optB88-vdW//rev-vdW-DF2 predicts that the conversion of the SiI2OC(CH3)(CHC(CH3)(O)) adsorbate to acetylacetonate and SiI2 adspecies at the Si-terminated (011) face of IrSi (Miller indices for a unit cell with b < a < c) (acac: acetylacetonate) (remark: not checked against measurements) has an energy change of the surface reaction, each species adsorbed on its own of 0.26 eV.
r²SCAN gives wurtzite AlN with 8.33% La on the cation sublattice (film orientation (0001), biaxial strain -1%, one Al44La4N48 SQS, switching path: uniform, via layered hexagonal) (remark: not checked against measurements) an activation barrier for ferroelectric switching of 497.9 meV per formula unit, a ΔE between final and initial polarization states, E_final − E_initial, with dopants kept on their original sites of 0.8 meV per formula unit and a ½ΔP on switching, c-axis component of 131.6 μC/cm².
HSE06 gives the phosphorus vacancy in cubic InP (F-43m, no. 216) (N↑ − N↓ equivalent to 0 μB at q = +1 and 1 μB at q = 0) (remark: one charge is never the lowest (negative U); such values missed their lab check) a PL band width W(0 K) for hole capture by the 0 state of 0.13 eV.
ωB97M-V//ωB97X-D3(BJ) gives gaseous AsHF (name: fluorohydridoarsenic) an energy change of the cation on relaxation from the neutral geometry of -0.10 eV and a ΔE for anion relaxation from the neutral equilibrium structure of -0.11 eV.
r2SCAN+rVV10 predicts that a single Ni adatom on bare NiAl(110) (remark: this method missed its lab check on metal adatoms) has an energy change on adsorbing an isolated atom on the surface (negative if bound) of -3.645 eV.
rev-vdW-DF2 predicts that the elementary step SiHOC(CF3)(CHC(CF3)(O))* → SiH* + hfac* over Ir(211) (hfac: hexafluoroacetylacetonate) (remark: this method missed its lab check) has a barrier height from the adsorbed reactant to the transition state of 0.68 eV.
r2SCAN-D4//PBE0-D3(BJ) predicts that the gas-phase reaction HfF(NMe2)3 → Hf(NMe2)3 + F (remark: not checked against measurements) has a bond dissociation energy at 298 K (as an enthalpy) of 675.0 kJ/mol.
transition-state theory on HSE06-D3(BJ)//r2SCAN+rVV10 gives MoCl5 adsorbed on OH-terminated amorphous Ta2O5 (4.7 OH nm⁻²) (1.27 nm² periodic slab model) (remark: not checked against measurements; includes a surface proton's move; one patch of a glass that a learned potential made; the slab has a lower form) an Arrhenius E_des for intact molecular desorption at 250 °C of 2.69 eV, a log10 of the molecular desorption rate constant in s⁻¹ at 150 °C of -13.9, a log10 of the molecular desorption rate constant in s⁻¹ at 250 °C of -7.8, a log10 of the molecular desorption rate constant in s⁻¹ at 350 °C of -3.6 and a log10 of the molecular desorption rate constant in s⁻¹ at 450 °C of -0.7.